Calculated properties

Crystal; System; Theory; Remark; Result
Si vacancy with added 2 H near the interface of pseudomorphic Si0.75Ge0.25 on Si(001); at a depth of 3.4 Å in the Si0.75Ge0.25 from interface 1; HISS; "one site in one model; not checked against measurements"; "binding energy against dissociation into 2 free H atoms (positive = bound), with charge -2 conserved 5.35 eV; dissociation energy into 2 free H atoms, Fermi level at the VBM of Si0.75Ge0.25 6.37 eV; binding energy w.r.t. 2 gas-phase H atoms (positive when bound), Fermi level at the conduction band edge of Si0.75Ge0.25 5.56 eV"
V_O–2H complex near the HfO2/Si(001) interface; a-HfO2 region, 6.5 Å from interface 1 (top face of Si(001) facing HfO2); HISS; "one site in one model; not checked against measurements"; "binding energy against dissociation into 2 free H atoms (positive = bound), with charge 0 conserved 5.96 eV; binding energy relative to 2 atomic H (positive if bound), E_F = E_VBM + E_g of Si 5.76 eV"
an O vacancy with added 2 H near the interface of SiO2 on the polar faces of GaN; 2.5 Å into the amorphous SiO2 from interface 1, the Ga face, (0001), of GaN against SiO2; HISS; "one site in one model; not checked against measurements"; "binding energy against dissociation into 2 free H atoms (positive = bound), with charge 0 conserved 5.17 eV; binding energy w.r.t. 2 gas-phase H atoms (positive when bound), Fermi level at the conduction band edge of GaN 5.17 eV"
defect complex V_O + 2 H near the heterointerface of an amorphous Al2O3 film on amorphous SiO2; z = 0.5 Å into amorphous SiO2, with z = 0 at interface 1; HISS; "one site in one model; the passivant doesn't stay bonded at the defect; a nearby site is lower; a lower state of another sort isn't counted; not checked against measurements"; binding energy against dissociation into 2 free H atoms (positive = bound), with charge +1 conserved 4.44 eV